| Crystal | Symmetry | Theory | Electrons per atom (filled shells, Po 6p) | Band centre from the valence band top (filled shells, Po 6p) [eV] | Electrons per atom (filled shells, Se 4p) | Band centre from the valence band top (filled shells, Se 4p) [eV] |
|---|---|---|---|---|---|---|
| Li6Po2Se | I4/mmm | r2SCAN | 5.3 | -1.38 | 5.4 | -2.00 |